{"compound": "LaOH", "space_group": "#166", "system": "neutral Liᵢ defect, 24-atom cell", "method": "r²SCAN", "largest shift of a host atom [Å]": 0.173}
{"compound": "RbTe", "space_group": "#189", "system": "neutral Rbᵢ defect, 36-atom cell", "method": "r²SCAN", "largest shift of a host atom [Å]": 0.389}
{"compound": "FeBiO₄", "space_group": "#65", "system": "neutral V_{O} defect (4-fold site), 24-atom cell", "method": "r²SCAN", "remark": "doubtful: a label or description may not fit the structure that was computed", "largest shift of a host atom [Å]": 0.784}
{"compound": "BaGaP₂O₈", "space_group": "#12", "system": "neutral Pᵢ defect, 36-atom cell", "method": "r²SCAN", "largest shift of a host atom [Å]": 0.446}
{"compound": "Mg₂RhIn₃", "space_group": "#51", "system": "neutral Nᵢ defect, 24-atom cell", "method": "r²SCAN", "largest shift of a host atom [Å]": 0.189}
{"compound": "AuCu₆Sn₅", "space_group": "#187", "system": "neutral Snᵢ defect, 36-atom cell", "method": "r²SCAN", "largest shift of a host atom [Å]": 2.513}
{"compound": "Al5N4P", "space_group": "I-4m2", "system": "neutral N interstitial, 50-atom cell", "method": "r²SCAN", "largest shift of a host atom [Å]": 0.764}
{"compound": "Pt₅Ag₃", "space_group": "#8", "system": "neutral Oᵢ defect, 32-atom cell", "method": "r²SCAN", "largest shift of a host atom [Å]": 0.326}
{"compound": "Sr₂AgSn₅", "space_group": "#107", "system": "neutral Hᵢ defect, 32-atom cell", "method": "r²SCAN", "largest shift of a host atom [Å]": 0.229}
{"compound": "RbLuO2", "space_group": "P63/mmc", "system": "neutral Li interstitial, 32-atom cell", "method": "r²SCAN", "largest shift of a host atom [Å]": 0.459}
{"compound": "Ca2AuGa", "space_group": "Fm-3m", "system": "neutral He interstitial, 32-atom cell", "method": "r²SCAN", "largest shift of a host atom [Å]": 0.493}
{"compound": "La₂BiO₅", "space_group": "#1", "system": "neutral Oᵢ defect, 32-atom cell", "method": "HSE", "largest shift of a host atom [Å]": 1.942}
{"compound": "CsCuSe₄", "space_group": "#19", "system": "neutral Cuᵢ defect, 48-atom cell", "method": "r²SCAN", "largest shift of a host atom [Å]": 0.565}
{"compound": "ScHf2Mn9", "space_group": "C2/m", "system": "neutral O interstitial, 36-atom cell", "method": "r²SCAN", "remark": "doubtful", "largest shift of a host atom [Å]": 0.274}
{"compound": "LaAgOSe", "space_group": "#129", "system": "neutral Heᵢ defect, 32-atom cell", "method": "r²SCAN", "largest shift of a host atom [Å]": 0.140}
{"compound": "TiNb₂Al₉", "space_group": "#69", "system": "neutral Oᵢ defect, 36-atom cell", "method": "r²SCAN", "largest shift of a host atom [Å]": 0.232}
{"compound": "YIr6Ge3Si", "space_group": "P-6m2", "system": "neutral Ir interstitial, 33-atom cell", "method": "r²SCAN", "largest shift of a host atom [Å]": 0.507}
{"compound": "BaCrP2O7", "space_group": "P-1", "system": "neutral Ba interstitial, 44-atom cell", "method": "HSE", "largest shift of a host atom [Å]": 1.822}
{"compound": "LaRuPd₂Al₄", "space_group": "#166", "system": "neutral Alᵢ defect, 32-atom cell", "method": "r²SCAN", "largest shift of a host atom [Å]": 1.955}
{"compound": "Pt₃NiAl₅", "space_group": "#156", "system": "neutral Al_{Ni} defect, 36-atom cell", "method": "r²SCAN", "largest shift of a host atom [Å]": 0.054}
{"compound": "ordered Ge₀.₁₂₅Si₀.₈₇₅", "space_group": "#12", "system": "neutral Siᵢ defect, 48-atom cell", "method": "GGA-PBEsol", "largest shift of a host atom [Å]": 0.222}
{"compound": "RuBr3", "space_group": "P63/mcm", "system": "neutral Cu interstitial, 24-atom cell", "method": "r2SCAN+rVV10", "largest shift of a host atom [Å]": 0.037}
{"compound": "BeCu₂Cl₄", "space_group": "#121", "system": "neutral Cuᵢ defect, 35-atom cell", "method": "r²SCAN", "largest shift of a host atom [Å]": 0.755}
{"compound": "VSnS₃Te", "space_group": "#156", "system": "neutral Vac_{V} defect, 24-atom cell", "method": "r2SCAN+D3(BJ)", "remark": "doubtful: the cell, or its vacuum, may be too small for this result", "largest shift of a host atom [Å]": 0.320}